First-principles data

When RuCo (space group Pmma, no. 51) is calculated with r2SCAN, the DOS within ~0.2 eV of E_F is 1.048 states/eV per atom, the mean carrier speed at the Fermi energy is 3.338 10⁵ m/s, the spin polarisation near the Fermi level is 1.59 % and the largest atomic spin magnetic moment is 1.422 Bohr magnetons.